Calculated properties

r2SCAN gives tetragonal Pd4La2Sb3As (P-4m2, No. 115) an As 4p projected DOS at the Fermi level (states/eV per As atom) of 0.28.